First-principles data

WTiN₂ in #166, pressure: 4.5 GPa by DFT (PBE) -> density of states within about 0.2 eV of the Fermi level 0.533 states/eV per atom
Al4N3P in Pm by DFT (PBE) -> formation energy -0.98 eV/atom
HfEr in #187 by PET-OMat-S (machine-learned potential) -> formation energy 0.11 eV/atom
CuPt-ordered AlGaAs₂ by PBE0 -> theoretical band gap 2.43 eV
InScN₂ in #166 by DFT (PBE) -> elastic constant C13 84.83 GPa, elastic constant C33 331.9 GPa, elastic constant C44 77.35 GPa
TiTaGeSi3 in C2, at 1.5 GPa by DFT (PBEsol) -> longest distance from Ta to its first shell of neighbours 2.825 Å, change in volume -0.886 %
kesterite-type SnHgCu₂S₄ by DFT (PBE) -> energy relative to the I-42m structure 2.19 meV/atom
Rb4PdPtC4 in C2/m by DFT (PBEsol) (remark: doubtful) -> electron effective mass 0.35 m_e